Q: What does RPBE + a Boltzmann size-effect model give for Au₂InLu₂ (space group P4/mbm) (single-crystalline, (101) top surface, in-plane current with I ⟂ [010], specularity parameter p = 0 at all surfaces) (remark: not checked against measurements; its bulk resistivity comes from a calculation that missed its lab check; the phonons aren't converged; the lattice has imaginary phonons at 295 K in one or more functionals)?
A: The thin-film resistivity at 295 K and 5 nm thickness is 76.5 μΩ·cm, the thin-film resistivity at 295 K and 10 nm thickness is 62.4 μΩ·cm and the thin-film resistivity at 295 K and 20 nm thickness is 55.4 μΩ·cm.

Q: What does r2SCAN + a Boltzmann size-effect model give for Au₃Hf (space group Pmmn) (upper face (001), I along [100], single grain, diffuse surfaces (p = 0), lattice parameters with a less than b) (remark: not checked against measurements; its bulk resistivity comes from a calculation that missed its lab check)?
A: The thin-film resistivity at 295 K and 5 nm thickness is 29.6 μΩ·cm, the thin-film resistivity at 295 K and 10 nm thickness is 25.9 μΩ·cm and the thin-film resistivity at 295 K and 20 nm thickness is 23.8 μΩ·cm.